- AlYSr2Li4SiN6 [Cm, no. 8]: r²SCAN electronic permittivity by r2SCAN 4.93
- Ir4ScLiSi4 [P4/mmm, no. 123]: PBEsol shear modulus 72 GPa, Young's modulus 190 GPa